Computed values

a 2-atom Pt cluster on bare β-Si3N4(0001), unreacted with the surface; r2SCAN+rVV10 (remark: this method missed its lab check; the surface is metastable, as it has a lower form); energy of the heaped or upright form less the flat-lying form: 3.75 eV
pristine copper (111) substrate, N atom (bonded to 2 H and C, and to Cu of the surface) of intact adsorbed aniline, surface coverage 1.14 nm⁻²; r2SCAN+rVV10; interatomic distance between bonded N and H atoms: 1.01 Å; interatomic distance between bonded N and C atoms: 1.41 Å; d(N–Cu_surf): 2.21 Å; z coordinate relative to the highest non-hydrogen atom of the slab without adsorbate: 2.3 Å
adsorbed SiH₃F on Si-terminated tetragonal MoSi₂(112); rev-vdW-DF2; fluorine–silicon bond length in the adsorbate: 1.61 Å; max. Si-H bond length (adsorbate): 1.50 Å
N dangling bond (back-bonded to two Si) near the nitrided SiO₂/Si(110) interface, 0.3 Å into the amorphous SiO2 from interface 2, total charge +1, reaction: N-H + H in a bond of the channel → bare N + H2; HISS (remark: one path at one site in one model; the atom ends bonded to another, not bare; not checked against measurements); E_FS − E_IS: 0.67 eV
the aqueous reaction Si(OH)(CH3)2(OSi(OH)3) + HF → SiF(OH)(CH3)2 + Si(OH)4, undissociated molecules at 1 mol/L in pure water, no explicit solvent; ωB97M-V/C-PCM//B3LYP-D4 (remark: checked against only a few measurements); ΔG of reaction (25 °C): -36.4 kJ mol⁻¹
Cp ligand loss from Al(CH₃CH(CH₂)CH₃)(Cp)* to give Al(CH₃CH(CH₂)CH₃)* and adsorbed Cp on Al/Ir-terminated IrAl(110); harmonic transition-state theory on r2SCAN+rVV10//rev-vdW-DF2 (remark: the same calculation in rev-vdW-DF2 missed its lab check on barriers; the saddle is mainly another motion than the bond's breaking); log10 k_f(200 °C) in s⁻¹: 5.2; log10 k_f(300 °C) in s⁻¹: 6.7; log10 k_f(400 °C) in s⁻¹: 7.8; log10 of the reverse rate coefficient in s⁻¹ per surface site at 300 °C, for unit coverages of the reacting species: 7.7
solid Zn(C10H20N3S2)2 (C10H20N3S2 has SMILES CCN(CC)C(=S)N=C([S-])N(CC)CC), molecular crystal, space group P21/c, 4 formula units per primitive cell; r2SCAN+rVV10//rev-vdW-DF2 (remark: the same calculation in rev-vdW-DF2 missed its lab check on differences between like compounds); static energy of sublimation ΔE_sub, phonons and molecular vibrations excluded: 208.1 kJ mol⁻¹; heat of sublimation at 298 K (approximated as static energy − 2RT): 203.1 kJ mol⁻¹
clean (110) surface of molybdenum, reaction [CH3S]* + Mo(CO)6 → [CH3S]Mo(CO)5* + CO at a full inhibitor layer of methanethiol (bound by MeSH → CH3S* + ½ H2; 7.8 per nm²), lateral cell area: 1.54 nm²; optB88-vdW//r2SCAN+rVV10 (remark: not checked against measurements; from a constrained structure, not a true saddle); E_TS relative to the separated reactants: 1.53 eV; activation barrier from the adsorbed state: 2.08 eV
β-Ga2O3 (C2/m), interstitial C, charge +2, atom: C with 2 O at 1.27 to 1.31 Å and 1 Ga at 1.96 Å, part of the defect; r2SCAN ΔSCF (remark: such values missed their lab check); initial-state contribution to the C 1s core-level shift relative to interstitial C in charge state +4: -3.09 eV
SiH₃ on the bare p(2×2)-reconstructed Ge(100) surface with buckled dimers, 0.78 intact molecules per nm²; HSE06-D3//r2SCAN+rVV10 (remark: the same calculation in r2SCAN+rVV10 missed its lab check); ΔE_ads (negative means binding): -2.49 eV
Ru(0001) with 6.0 Cl per nm² on its terrace, etch step *RuCl2 + *Cl → RuCl3(g) (the Ru is an adatom, and takes Cl from the terrace), 1.01 nm² cell; RPBE//r2SCAN+rVV10 (remark: not checked against measurements; the product is barely a minimum); reverse barrier from the adsorbed products: 0.03 eV
isolated neutral Te–Os atom pair, most stable electronic state found within the spin-unrestricted approach; scalar-relativistic r2SCAN; total spin squared ⟨S²⟩ at an interatomic distance of 0.9 Å: 2.01; total spin squared ⟨S²⟩ at an interatomic distance of 1 Å: 2.01; total spin squared ⟨S²⟩ at an interatomic distance of 1.1 Å: 2.01; total spin squared ⟨S²⟩ at an interatomic distance of 1.2 Å: 2.02; total spin squared ⟨S²⟩ at an interatomic distance of 1.3 Å: 2.01; total spin squared ⟨S²⟩ at an interatomic distance of 1.4 Å: 0.00
tungstenite (WS₂) (P6₃/mmc, No. 194), copper substituting for tungsten, under the most favourable growth conditions for the dopant, Δμ_Cu = -0.49 eV and Δμ_W = -2.59 eV relative to the elemental phases; r2SCAN+rVV10 with HSE06 band edges (remark: not checked against measurements); charge-state +1 formation energy (E_F at the VB maximum): 3.67 eV; charge-state 0 formation energy (E_F at the VB maximum): 3.58 eV; charge-state -1 formation energy (E_F at the VB maximum): 4.21 eV; formation energy with the Fermi level at midgap: 3.42 eV
CCHCHCCHC on Ni(111); rev-vdW-DF2; minimum adsorbate–surface C–Ni distance: 1.80 Å; longest carbon-carbon bond length in the adsorbate: 1.43 Å; max. C-H bond length (adsorbate): 1.10 Å
clean AlN(101̄0) surface, surface Al atom (bonded to 3 N, and to O of the adsorbate; 0.1 Å above the adsorbate-free surface's top heavy atom) beside reacted iPrOH (split into C3H7O (on Al) and H (on N)), surface coverage 1.08 nm⁻²; r2SCAN ΔSCF on r2SCAN+rVV10 geometries (remark: its lab check passed, but had no case like this; other products may be lower); Al 2p3/2 binding energy shift relative to the substrate peak: 0.35 eV; initial-state contribution to the substrate-referenced aluminum 2p3/2 binding-energy shift: 0.03 eV; Al 2p3/2 core-level shift from the substrate line (final-state part only): 0.32 eV
the reaction cyclo[CH(SiI)CHCHCHCH]* → (Cp)* + SiI* on Co/Si-terminated CoSi(100); harmonic transition-state theory on RPBE//rev-vdW-DF2; log10 k_f(200 °C) in s⁻¹: 7.0; log10 k_f(300 °C) in s⁻¹: 8.3; log10 k_f(400 °C) in s⁻¹: 9.2; log10 of the reverse rate coefficient in s⁻¹ per surface site at 300 °C, for unit coverages of the reacting species: 6.6
RhCl(CO)₂* → RhCl(CO)* + CO* step on Si-terminated RhSi(011), MnP prototype, with b < a < c; r2SCAN+rVV10//rev-vdW-DF2 (remark: this method puts whole depositions too far uphill); energy of reaction with all species adsorbed separately: 0.22 eV
dissociation of an isolated MoBr(CO)₂ molecule into Mo(CO)₂ and Br⁻ upon capture of a free electron; PBE0-D3(BJ)//ωB97X-D3(BJ) (remark: not checked against measurements; a ground state's spin is unsure); 0 K thermochemical threshold energy: 0.48 eV
amorphous oxide of Ga and Zn in the atomic ratio 1:5, H atom (of a hydroxyl; nearest O at 0.985 and 1.79 Å; its O has Ga at 1.92 Å (which has 4 O), Zn at 2.01 Å (4 O)) at interstitial H (charge -1; as a hydroxyl; nearest metals Ga at 2.4 Å, Zn at 2.5 Å, Zn at 2.5 Å, Zn at 2.6 Å and Zn at 3.0 Å); DFT-r2SCAN (remark: such values missed their lab check, which had only other elements; a learned potential made the glass; it may ionize in a larger cell; metals trap two of the electrons, and in HSE06 such forms are almost never as stable as charge +1; includes a lasting rearrangement of the glass); ²H quadrupole coupling constant C_Q: 0.230 MHz; asymmetry parameter η of the electric field gradient tensor: 0.03
α-As₂Te₃, hafnium substituting for arsenic, at the 4i position with 6 Te nearest neighbours, average bond length 2.87 Å, with elemental reservoirs; DFT-HSE06 (remark: a hybrid suits this metal reservoir poorly; not checked against measurements); formation energy with the Fermi level at midgap: -2.71 eV; stable charge state q at midgap E_F: 1 e; charge-state +1 formation energy (E_F at the VB maximum): -3.09 eV
am-InGaZnO₄, In atom (bonded to 5 O and 1 H; to 6 O without the defect; 1.94 Å from the defect) at an O vacancy holding one H (charge +1; as H on metal; the missing O was bonded to 3 In and 1 Zn; nearest metals Zn at 2.1 Å, In at 2.1 Å, In at 2.6 Å, In at 2.8 Å and Ga at 3.0 Å); LAK on r2SCAN geometries (remark: such values missed their lab check, which had only other elements; a learned potential made the glass; the structure isn't a minimum in HSE06); nuclear quadrupole interaction constant C_Q(¹¹⁵In): -236 MHz
Br in place of one W atom 3.1 Å below the W(100) surface; rev-vdW-DF2 (remark: this method missed its lab check on pure metals; reference state: run without spin, though it may be magnetic); segregation energy relative to the equivalent site 4.6 Å below the surface (negative if this site is favored): -0.60 eV
α-cristobalite SiO2(101) with 4.9 single silanols per nm², O atom (in C4H12NO3Si; bonded to H and O; accepting 2 H bonds from O, donating an H bond to O) of the adsorbed product of the step O-SiMe2(NMe2)* + O3 → O-SiMe2(NMeCH2-OOOH)* (earlier: SiMe2(NMe2)2 binds at O-H and loses NMe2 as HNMe2), coverage 0.61 per nm²; r2SCAN+rVV10 (remark: the product may have lower forms); interatomic distance between bonded O and H atoms: 1.01 Å; bond distance R(O–O): 1.41 Å; shortest accepted hydrogen-bond distance r(H···A) with O as donor: 1.86 Å; hydrogen-bond distance from the donated H to the O acceptor: 1.56 Å; z coordinate relative to the highest non-hydrogen atom of the slab without adsorbate: 1.0 Å
gas-phase oxidative addition Mo(CH2CHCH2)Cp(CO) + H2 → MoH2(CH2CHCH2)Cp(CO); ωB97M-V//ωB97X-D3(BJ) (remark: this method missed its lab check on activation energies); ΔH_TS (298 K, singlet, step 2 of 2, vs. separated reactants): -79.6 kJ mol⁻¹